compound; system; theory; remark; log10 of the net rate per site in s⁻¹, ignoring competing reactions (150 °C); log10 of the net rate per site in s⁻¹, ignoring competing reactions (250 °C); log10 of the net rate per site in s⁻¹, ignoring competing reactions (350 °C)
bare Cu(111) surface; "reaction HfCl4 → HfCl3* + Cl* at a full inhibitor layer of hexafluoroacetylacetone (enol) (bound by Hhfac → C5HO2F6* + ½ H2; 2.7 per nm²), less one molecule per cell,, 1.48 nm² supercell, gas pressure 10 Pa"; transition-state theory on r2SCAN+rVV10; "not checked against measurements; the inhibitors move aside, over an unknown barrier; the product can fall back, so it assumes a further step that takes 1 s; with estimated vibrations"; -0.7; -1.8; -3.4
amorphous Si3N4 surface with 4.3 NH2 nm⁻² and 4.3 NH nm⁻²; "reaction [C4H8O]* + Ru(PhEt)(Et-chd) → [C4H8O]Ru(PhEt)* + Et-chd (Ru(PhEt)(Et-chd) = (1-ethyl-1,4-cyclohexadiene)(ethylbenzene)ruthenium) at a full inhibitor layer of butanal (bound by butanal → C4H8O*; 0.9 per nm²), 1.16 nm² supercell, gas pressure 10 Pa"; transition-state theory on optB88-vdW//r2SCAN+rVV10; "not checked against measurements; a spectator ligand has slipped on or left its metal; from a constrained structure, not a true saddle; its edge-sharing tetrahedra may be unusually reactive; one patch of a glass that a learned potential made; the constraint may raise the top; the slab has a lower form; with estimated vibrations"; -28.1; -22.6; -18.9